{"compound": "Hf4NiAuP2", "space_group": "Pm, #6", "method": "DFT (r2SCAN)", "Bader volume averaged over Hf sites [Å³]": 14.3, "Bader volume averaged over Ni sites [Å³]": 17.3, "Bader volume averaged over Au sites [Å³]": 24.0, "Bader volume averaged over P sites [Å³]": 19.6}
{"compound": "Ra3As2S8", "space_group": "P-3m1, #164", "method": "r2SCAN+rVV10", "electron density-of-states effective mass [m_e]": 0.42, "Nc at 300 K [cm⁻³]": 6.9e+18, "gap to the next-higher conduction band [eV]": 0.55, "hole effective mass [m_e]": 0.92, "mdh* [m_e]": 1.8, "effective valence band density of states (300 K) [cm⁻³]": 5.9e+19}
{"compound": "La2HfIn9", "space_group": "P4/mmm", "method": "DFT (r2SCAN)", "5s orbital population per In atom (occupied states)": 1.1, "band center ε_5s − EF of occupied In states [eV]": -5.33, "5p orbital population per In atom (occupied states)": 1.9, "band center ε_5p − EF of occupied In states [eV]": -2.98}
{"compound": "Hf2CuZn", "space_group": "Amm2", "method": "DFT (r2SCAN)", "Cu-site Vzz [×10²¹ V/m²]": 6.08, "EFG asymmetry parameter η at the Cu site": 0.08, "size of the Cu NMR quadrupolar coupling CQ [MHz]": 32.4, "highest NQR transition frequency for Cu [MHz]": 16.2, "Zn-site Vzz [×10²¹ V/m²]": 7.43, "EFG asymmetry parameter η at the Zn site": 0.05}
{"compound": "GaSnO(BO3)", "space_group": "Pnma, #62", "method": "DFT (r2SCAN)", "nearest-neighbour B–O distance [Å]": 1.37, "nearest-neighbour Ga–O distance [Å]": 1.91, "nearest-neighbour Sn–O distance [Å]": 2.19}
{"compound": "La4Pd2Ga5", "space_group": "P2/m, #10", "method": "DFT (r2SCAN)", "imaginary part of the interband dielectric function at 3 eV": 10, "imaginary part of the interband dielectric function at 5 eV": 7.5}
{"compound": "Y5PtTe4", "space_group": "I4/mmm", "method": "r2SCAN+rVV10", "Bader volume averaged over Y sites [Å³]": 16.9, "Bader volume averaged over Pt sites [Å³]": 38.1, "Bader volume averaged over Te sites [Å³]": 39.4}
{"compound": "Rb4HfO4", "space_group": "P-1, #2", "method": "DFT (r2SCAN)", "Hf-site Vzz [×10²¹ V/m²]": -10.1, "EFG asymmetry parameter η at the Hf site": 0.79, "size of the Hf NMR quadrupolar coupling CQ [MHz]": 825, "highest NQR transition frequency for Hf [MHz]": 165}
{"compound": "Rb3TaH8", "space_group": "C2/c, #15", "method": "r2SCAN + spin-orbit coupling", "hole-band spin splitting [meV]": 0.00, "valence-band spin-splitting constant [eV Å]": 0.00, "spin splitting ΔCB [meV]": 0.00, "k-linear conduction-band spin-splitting coefficient [eV Å]": 0.00}
{"compound": "Y2RhIrIn4", "space_group": "Amm2, #38", "method": "DFT (r2SCAN)", "Y 4d projected DOS at the Fermi level (states/eV per Y atom)": 0.70, "Rh 4d projected DOS at the Fermi level (states/eV per Rh atom)": 0.38, "Ir 5d projected DOS at the Fermi level (states/eV per Ir atom)": 0.40, "In 5s projected DOS at the Fermi level (states/eV per In atom)": 0.047, "In 5p projected DOS at the Fermi level (states/eV per In atom)": 0.43}
{"compound": "La12Ni5Zn", "space_group": "Immm, #71", "method": "DFT (r2SCAN)", "formation energy per atom [eV atom⁻¹]": -0.21}
{"compound": "PtAgAu2", "space_group": "P4/mmm, #123", "method": "DFT (r2SCAN)", "bandgap calculated with spin–orbit coupling (SOC) [eV]": 0.00}
{"compound": "Rb2CuMgCl5", "space_group": "Cmc2_1, #36", "method": "r2SCAN+rVV10 shifted to the HSE06 gap", "refractive index n along [100] at λ = 589 nm": 1.70, "b-axis refractive index at 589 nm": 1.68, "refractive index at 589 nm for light polarized along c": 1.68}
{"compound": "PuSnAsO", "space_group": "R-3m, #166", "method": "r2SCAN+rVV10", "nearest-neighbour Pu–O distance [Å]": 2.31, "nearest-neighbour Sn–As distance [Å]": 2.72}
{"compound": "Pd12Sn3Bi", "space_group": "P4/mmm, #123", "system": "Sn-119 Moessbauer spectrometry", "method": "DFT (r2SCAN)", "⟨δ⟩ relative to CaSnO3 or SnO2 [mm/s]": 1.70}
{"compound": "Sr4Fe3ReO12", "space_group": "Im-3m, #229", "method": "r2SCAN+U", "convex hull distance ΔE_hull [meV/atom]": 13, "mass density [g/cc]": 6.06, "E_form (SOC) [eV atom⁻¹]": -2.435}
{"compound": "Ce2Sm2C2I2Br3", "space_group": "C2/m, #12", "method": "r2SCAN+rVV10", "total magnetization excluding the 4f moments of samarium [μB per formula unit]": 2.14, "μ0M excluding Sm 4f moments [T]": 0.080, "P(EF) in % without the 4f magnetic moments on Sm": 8.0}
{"compound": "Ba4U3O10", "space_group": "C2, #5", "method": "r2SCAN+U", "average Ba Bader charge [e]": 1.56, "average U Bader charge [e]": 2.51, "average O Bader charge [e]": -1.38}
{"compound": "Ba2YMn3O7", "space_group": "Pmmm, #47", "method": "hybrid DFT (HSE06)", "calculated band gap [eV]": 0.00}
{"compound": "FrCu3SeS", "space_group": "P3m1, #156", "method": "r2SCAN+rVV10", "ab-plane effective electron mass [m_e]": 0.39, "electron effective mass along the c axis [m_e]": 2.6}
{"compound": "Ti2NbZnN", "space_group": "P4/mmm, #123", "method": "DFT (r2SCAN)", "density of states at the Fermi level [per eV per atom]": 0.28}
{"compound": "Ti2Nb6Sn", "space_group": "C2/m, #12", "method": "DFT (r2SCAN)", "elastic modulus c44 [GPa]": 45.5, "elastic modulus c55 [GPa]": 40.9, "elastic modulus c66 [GPa]": 50.4, "elastic modulus c15 [GPa]": 6.3, "elastic modulus c25 [GPa]": -10.9, "elastic modulus c35 [GPa]": 4.1}
{"compound": "Ta3SiC2", "space_group": "P6_3/mmc, #194", "method": "DFT (r2SCAN)", "elastic modulus c11 [GPa]": 351, "elastic modulus c12 [GPa]": 210, "elastic modulus c13 [GPa]": 229, "elastic modulus c33 [GPa]": 344, "elastic modulus c44 [GPa]": 192}
{"compound": "Cu5S4", "space_group": "I-42m, #121", "method": "DFT (r2SCAN)", "unscreened Drude plasma frequency ħω_p [eV]": 4.03, "smallest principal Drude plasma energy ħω_p [eV]": 3.80, "ħω of the lowest plasmon [eV]": 2.11, "width Δ(ħω) of the transparency band above the plasmon [eV]": 0.23, "plasmonic figure of merit −ε′/ε″ at 633 nm": 1.7, "αs (opaque sample) [%]": 41}